Simulation summary

[r2SCAN] As₂CsTc₂ (I4/mmm): density = 6.61 g/cm³, cohesive energy = 4.16 eV/atom, states at Fermi level = 0.485 per eV per atom
[HSE06] Zn₃As₂ (zinc arsenide) (P-4m2), spin polarization neglected: density = 5.63 g/cm³; vs experiment: Zn3As2 (phase not stated): density = 5.528 g/cm³ (298 K)
[r²SCAN+rVV10] CuLuTe₂ (P3m1): density = 7.63 g/cm³, energy above competing phases = 32 meV/atom, cohesive energy = 4.39 eV/atom
[r²SCAN+rVV10] Cs₂HgI₄ (cesium tetraiodomercurate(II)) (P2₁/m): density = 4.90 g/cm³, energy above competing phases = -5 meV/atom, cohesive energy = 2.36 eV/atom